Computed values

When CB4Cl6O in R3m (at 0.5 GPa) is calculated with HSE06+D3, the frequency of the lowest Γ-point optical mode (negative values denote imaginary frequencies) is 34.53 cm-1.
When MgCaSb₂ in I4/mmm is calculated with SG4, the frequency of the lowest Γ-point optical mode (negative values denote imaginary frequencies) is -40.71 cm-1.
When Tl₆ScCa in P4/mmm is calculated with PET-OMat-S (machine-learned potential), the frequency of the lowest Γ-point optical mode (negative values denote imaginary frequencies) is 35.72 cm-1.
When CoCuK₂H₆ in P3̄m1 is calculated with hybrid DFT (HSE06), the frequency of the lowest Γ-point optical mode (negative values denote imaginary frequencies) is 52.56 cm-1.
When InMgB₄ in P6/mmm is calculated with DFT-PBEsol, the frequency of the lowest Γ-point optical mode (negative values denote imaginary frequencies) is 86.47 cm-1.
We ran PET-OMat-S (machine-learned potential) on Ir₄CrV₃Mn₈ in Pm3̄m and found that its frequency of the lowest Γ-point optical mode (negative values denote imaginary frequencies) is 76.19 cm-1.
We ran PET-OMat-S (machine-learned potential) on Zn₆S₂SeTe₃ in P3m1 and found that its frequency of the lowest Γ-point optical mode (negative values denote imaginary frequencies) is 26.38 cm-1.
When Mo₂Ba₂CO₅ in P4/mmm is calculated with MACE-MPA-0 (machine-learned potential), the frequency of the lowest Γ-point optical mode (negative values denote imaginary frequencies) is 68.37 cm-1.
When ULi₄O₅ in I4/m is calculated with N12, the frequency of the lowest Γ-point optical mode (negative values denote imaginary frequencies) is 178.0 cm-1, the direction-averaged optical dielectric constant is 4.226, the long-wavelength index of refraction (isotropic average) is 2.056 and the extraordinary minus ordinary refractive index is 0.081.
When Ni₂TiPdGe₂ in P6̄m2 is calculated with PET-OMat-S (machine-learned potential), the frequency of the lowest Γ-point optical mode (negative values denote imaginary frequencies) is -99.45 cm-1.
When Ti2Fe2RhNiAl2 in P-4m2 is calculated with PET-OMat-S (machine-learned potential), the frequency of the lowest Γ-point optical mode (negative values denote imaginary frequencies) is 158.3 cm-1.
We ran WC on Ba2AuP in R3m and found that its frequency of the lowest Γ-point optical mode (negative values denote imaginary frequencies) is 63.27 cm-1.
We ran DFT-PBEsol on Y4Zn2Al in R-3m and found that its frequency of the lowest Γ-point optical mode (negative values denote imaginary frequencies) is 80.12 cm-1.
When HgFr₄P₂ in R3̄m is calculated with DFT-PBEsol, the frequency of the lowest Γ-point optical mode (negative values denote imaginary frequencies) is 26.64 cm-1.
When Cu₆Rh in Fmmm is calculated with DFT-PBEsol, the frequency of the lowest Γ-point optical mode (negative values denote imaginary frequencies) is -70.48 cm-1.
When AuScO2 in R-3m is calculated with SevenNet-l3i5+D3(BJ) (machine-learned potential), the frequency of the lowest Γ-point optical mode (negative values denote imaginary frequencies) is 101.4 cm-1.
When C₄H₃Cl₂NS in P2₁/c (P = 6 GPa) is calculated with r2SCAN+D3(BJ), the frequency of the lowest Γ-point optical mode (negative values denote imaginary frequencies) is 28.78 cm-1.
When C₂₈H₁₆S₂ in P2₁/c (P = 3 GPa) is calculated with r2SCAN+D3(BJ), the frequency of the lowest Γ-point optical mode (negative values denote imaginary frequencies) is 29.16 cm-1.
We ran DFT-PBEsol on Cu₃SO₄F in P4̄3m and found that its frequency of the lowest Γ-point optical mode (negative values denote imaginary frequencies) is 15.60 cm-1.
We ran PET-OMAD-S+D3(BJ) (machine-learned potential) on C14H9I in Pnma (at 1.5 GPa) and found that its frequency of the lowest Γ-point optical mode (negative values denote imaginary frequencies) is 11.86 cm-1.
We ran r2SCAN+D3(BJ) on C₁₂H₁₂S₄ in P2₁/c (P = 0.5 GPa) and found that its frequency of the lowest Γ-point optical mode (negative values denote imaginary frequencies) is 21.07 cm-1.
We ran PET-OMat-S (machine-learned potential) on GaNiPtLi in F4̄3m and found that its frequency of the lowest Γ-point optical mode (negative values denote imaginary frequencies) is 142.9 cm-1.
We ran DFT-PBEsol on RbAg2PS4 in I-42m and found that its frequency of the lowest Γ-point optical mode (negative values denote imaginary frequencies) is 27.14 cm-1, its direction-averaged optical dielectric constant is 6.259 and its long-wavelength index of refraction (isotropic average) is 2.502.
We ran PET-OMat-S (machine-learned potential) on GaCu₄Zr in F4̄3m and found that its frequency of the lowest Γ-point optical mode (negative values denote imaginary frequencies) is 76.62 cm-1.
We ran PET-OMat-S+D3(BJ) (machine-learned potential) on CdLaGeI in R3̄m and found that its frequency of the lowest Γ-point optical mode (negative values denote imaginary frequencies) is 13.01 cm-1.
When Mo₅Zr₃ in Im3̄m is calculated with SevenNet-l3i5 (machine-learned potential), the frequency of the lowest Γ-point optical mode (negative values denote imaginary frequencies) is 91.25 cm-1.
When NiAl3 in Pmmm (-1.6% biaxial strain in the (001) plane) is calculated with DFT (r2SCAN), the frequency of the lowest Γ-point optical mode (negative values denote imaginary frequencies) is 147.2 cm-1.
When Ge₅S₄Se in I4/m is calculated with PET-OMat-S (machine-learned potential), the frequency of the lowest Γ-point optical mode (negative values denote imaginary frequencies) is -128.4 cm-1.
When Ir4Zn3Si in I4/mmm is calculated with hybrid DFT (HSE06), the frequency of the lowest Γ-point optical mode (negative values denote imaginary frequencies) is 93.24 cm-1.
We ran optPBE-vdW on PtNa₂S₂ in Immm and found that its frequency of the lowest Γ-point optical mode (negative values denote imaginary frequencies) is 88.35 cm-1.
We ran PET-OMAD-S (machine-learned potential) on RbCsBrI in P4/mmm ([100] axis strained by -3%, remaining dimensions unchanged) and found that its frequency of the lowest Γ-point optical mode (negative values denote imaginary frequencies) is 22.40 cm-1.
We ran PET-OMAD-S (machine-learned potential) on In5GaAs4Sb2 in P3m1 and found that its frequency of the lowest Γ-point optical mode (negative values denote imaginary frequencies) is 24.57 cm-1.